DFT results

zincite (zinc monoxide), interstitial N atom, charge +1, spin 1, about Cs symmetry, nucleus: Zn with 4 O at 1.92 to 2.13 Å, 2.85 Å from the atom with the most spin by HSE06 -> ⁶⁷Zn electric quadrupole coupling e²qQ/h 42.5 MHz, quadrupole asymmetry parameter 0.10, net unpaired spin inside the atomic Voronoi polyhedron 0.014 electrons, s-orbital spin population in the atom's PAW sphere 0.001 electrons, integrated p spin density inside the atomic PAW sphere 0.004 electrons, atomic d spin population ρ_d (PAW sphere) 0.008 electrons
clean copper (111) surface, reaction Ru(EtCp)2 → C14H17Ru* + H* (by C-H scission; Ru(EtCp)2 = bis(ethylcyclopentadienyl)ruthenium) at a full inhibitor layer of 2,2,6,6-tetramethyl-3,5-heptanedione (enol) (bound by Hthd → C11H19O2* + ½ H2; 1.3 per nm²), less one molecule per cell,, surface cell area 1.48 nm², p = 10 Pa by transition-state theory on optB88-vdW//r2SCAN+rVV10 (remark: not checked against measurements; an unconfirmed saddle; the inhibitors move aside, over an unknown barrier; with estimated vibrations) -> Arrhenius activation energy referenced to the adsorbed state at 250 °C 1.49 eV, common logarithm of the forward reaction rate coefficient (per second, from the adsorbed state) at 250 °C -0.5, log10 of the reactive sticking coefficient at 250 °C -7.1
amorphous Al₂O₃ with 7.2 OH/nm², reaction C6H6N* + H* → aniline at a full inhibitor layer of aniline (bound by aniline + OH* → C6H6N* + H2O; 4.5 per nm²), 1.11 nm² periodic slab model by r2SCAN+rVV10 (remark: one patch of a glass that a learned potential made; the slab has a lower form) -> net Bader charge of the reacting O atom at the TS -1.58 e, net Bader charge of the reacting Al atom at the TS 2.56 e, net Bader charge of the reacting H atom at the TS 0.60 e, net Bader charge of the reacting N atom at the TS -1.43 e
oxidation of the Si-Si bond in the silicon cluster model SiH₂(OH)-SiH₂OH by H₂O₂ in aqueous solution, 3 extra explicit H2O, [etchant] = 1 M, multistep oxidation, not the lowest path found by ωB97M-V/SMD//B3LYP-D4 (remark: this method missed its lab check) -> ΔG‡(25 °C, largest rise from reactants or any earlier minimum) 92.2 kJ/mol
cyclo[CCHCH(O)CHCH] adsorbed on Ir(211) by rev-vdW-DF2 -> Bader charge on the adsorbate (net) -0.74 e, adsorbate-induced work function change, one adsorbate per 1.09 nm² -0.39 eV, highest harmonic wavenumber of the adsorbate 3067 cm⁻¹
wurtzite-structure GaN containing 8.33 at.% magnesium and 8.33 at.% hafnium relative to total cations, fully relaxed, single Ga₄₀Mg₄Hf₄N₄₈ SQS by r2SCAN+rVV10 -> crystal density 6.310 g/cm3, effective polar phonon frequency normal to the c axis 544 cm⁻¹, effective IR-active phonon frequency for E ∥ c 486 cm⁻¹
bare Rh(111), surface Rh atom (bonded to H and 9 Rh; level with the adsorbate-free surface's top heavy atom; one of 4 alike) beside reacted PH3 (split into HP (on Rh) and 2 × H (on Rh)), coverage 1.01 per nm² by PBEsol ΔSCF on r2SCAN+rVV10 geometries (remark: its lab check passed, but had no case like this; other products may be lower) -> Rh 3d5/2 core-level binding energy relative to E_F (calibrated against one experimental peak) 306.80 eV, Rh 3d5/2 core-level shift with respect to the substrate line -0.41 eV
adsorbate-free Ru(0001), surface Ru atom (bonded to 9 Ru, and to 2 O of the adsorbate; 0.1 Å above the adsorbate-free surface's top heavy atom) beside reacted O2 (split into 2 × O (on Ru)), adsorbed at an areal density of 0.99/nm² by RPBE ΔSCF on r2SCAN+rVV10 geometries (remark: other products may be lower) -> Ru 3d5/2 core-level binding energy relative to E_F (calibrated against one experimental peak) 280.13 eV, Ru 3d5/2 core-level shift with respect to the substrate line 0.14 eV
amorphous SiO₂ with 4.1 OH/nm², band of the Si-O stretch of OH bonded to Si (mixed with the motion of the slab's own bonds; the lower in wavenumber of 2 such; one mode per cell) at the reacting site before the step O-H* + SiH2I2 → O-SiH2I* + HI, slab model with a cell area of 1.5 nm² by r2SCAN+rVV10 (remark: such values missed their lab check in r2SCAN+rVV10; one small patch, and a learned potential made the glass; less sure, as it couples to atoms that were held) -> ω_harm 924 cm⁻¹, ω_harm (D in place of H) 907 cm⁻¹
unimolecular decomposition of FCO(g) to CF(g) and O(g) by CCSD(T)//ωB97X-D3(BJ) (remark: not checked against measurements) -> bond dissociation energy D_0 6.80 eV
AuCu3-type YSn₃ [Pm3̄m] by PBEsol (remark: not checked against measurements) -> S_F, summed over both spins 33.7 Å⁻², Fermi velocity averaged over the Fermi surface 10.4 ×10⁵ m/s, DOS at E_F 0.558 states/(eV atom)
WF6 adsorbed on bare Al(111), coverage 0.91 per nm², intact by r2SCAN+rVV10 (remark: partly dissociated, with a bond stretched by over 18%; at best metastable, as a reacted form is lower in r2SCAN+rVV10) -> distortion energy of the surface on adsorption 0.30 eV, adsorbate contribution to the deformation energy 5.79 eV, interaction energy of the strained adsorbate and surface in the distortion/interaction analysis -7.47 eV, ΔE_c,nl on adsorption (nonlocal dispersion term) -0.32 eV
w-aluminium nitride, B substituting for Al, charge 0, C3v symmetry, atom: the defect's B, with 4 N as neighbours by HSE06 at r2SCAN's lattice -> Einstein frequency along the stiffest axis (all other atoms fixed) 659 cm⁻¹
a-InGaO (In:Ga = 1:1), In atom (bonded to 6 O; 3.16 Å from the defect) at interstitial H (charge +1; as a hydroxyl; nearest metals Ga at 2.4 Å, In at 2.6 Å, Ga at 2.9 Å, In at 3.0 Å and In at 3.2 Å) by HSE06 on r2SCAN geometries (remark: such values missed their lab check, which had only other elements; a learned potential made the glass; the sign means little, as η is near 1) -> ¹¹⁵In NMR quadrupolar coupling parameter C_Q 205 MHz
A-lanthanum sesquioxide, Al substituting for La, net spin moment: 0 μB for charge 0, 1 μB for charge -1 by DD-r2SCAN (remark: depends on the cell's size; such values missed their lab check) -> vertical photoionisation energy for electron release from charge state -1 1.81 eV
reaction Mo(N(CH3)2)2N* + H* → Mo(N(CH3)2)N* + HN(CH3)2* on Mo/N-terminated β-Mo2N(001) by rev-vdW-DF2 (remark: this method missed its lab check; the saddle is only one stage's, and another may be higher; DFT didn't follow the whole path) -> ΔE‡ from the separately adsorbed reactants 1.54 eV
amorphous oxide with a metal composition of In:Ga:Zn = 10:1:1, O atom (bonded to 4 In; 3.75 Å from the defect) at an O vacancy (charge +2; the missing O was bonded to 4 In; nearest metals In at 2.2 Å, In at 2.5 Å, In at 2.6 Å, In at 2.6 Å and In at 3.7 Å) by LAK on r2SCAN geometries (remark: such values missed their lab check; a learned potential made the glass) -> ¹⁷O QCC (C_Q) -1.47 MHz
amorphous Ta2O5 with 4.7 OH per nm², carrying the product of O-H* + Ru(EtCp)2 → O-Ru(EtCp)* + EtCpH, reaction Ru(EtCp)* + H2 → RuH(EtCp)* + H* (with that H on an atom that held the fragment), 1.27 nm² cell, gas at 10 Pa by transition-state theory on r2SCAN+rVV10 (remark: not checked against measurements; one patch of a glass that a learned potential made; the adsorbed molecule has a nearly broken bond; the product can fall back, so it assumes a further step that takes 1 s; the slab has a lower form) -> common logarithm of the net per-site reaction rate in s⁻¹ at 150 °C, competition from other reactions ignored -14.1, common logarithm of the net per-site reaction rate in s⁻¹ at 250 °C, competition from other reactions ignored -13.5, common logarithm of the net per-site reaction rate in s⁻¹ at 350 °C, competition from other reactions ignored -13.0, common logarithm of the net per-site reaction rate in s⁻¹ at 450 °C, competition from other reactions ignored -12.7
gas-phase reaction Zn(NiPr2)2 → Zn(NHiPr)(NiPr2) + propene by CCSD(T)//PBE0-D3(BJ) (remark: not checked against measurements) -> single-step barrier height in enthalpy at 298 K 255.3 kJ/mol
the reaction Al(Cp)* → Al* + (Cp)* on Al-terminated γ-TiAl(110) by harmonic transition-state theory on optB88-vdW//rev-vdW-DF2 (remark: the same calculation in rev-vdW-DF2 missed its lab check on barriers) -> log10 of the forward rate constant in s⁻¹ at 200 °C 2.7, log10 of the forward rate constant in s⁻¹ at 300 °C 4.4, log10 of the forward rate constant in s⁻¹ at 400 °C 5.7, base-10 logarithm of the per-site reverse rate constant in s⁻¹ at 300 °C and unit coverages 11.0, log10 of the reaction probability per gas-surface collision at 300 °C 0.0
gas-phase dissociative ionization e⁻ + SiCl2(NHtBu) → SiCl(NHtBu)⁺ + Cl + 2 e⁻ by PBE0-D3(BJ)//ωB97X-D3(BJ) (remark: not checked against measurements) -> thermodynamic threshold energy at 0 K 11.11 eV
pyrrole adsorbed on TiN(111), with a full layer of O in the places of the next N, coverage 1.08 per nm², intact by rev-vdW-DF2 (remark: an idealized termination; a bond of the surface opens) -> shortest bond from adsorbate C to surface Ti 2.34 Å
hydroxylated monoclinic ZrO₂(1̄11) facet bearing 4.5 bridging OH groups per square nanometer, reaction O-H* + MoCl5 → O-MoCl4* + HCl at a full inhibitor layer of butylphosphonic acid (bound by BuPO3H2 + OH* → PC4H10O3* + H2O; 4.5 per nm²), surface cell area 1.33 nm², p = 10 Pa by transition-state theory on r2SCAN+rVV10 (remark: not checked against measurements; from a constrained structure, not a true saddle; the reference layer relaxed to a lower form; with estimated vibrations) -> log10 of the pre-exponential factor for the reaction from the adsorbed state in s⁻¹ at 400 °C 12.4
LaOsGe₃ [I4mm], DFT-r2SCAN optimised crystal structure by r2SCAN + spin-orbit coupling -> Fermi velocity averaged over the Fermi surface 5.38 ×10⁵ m/s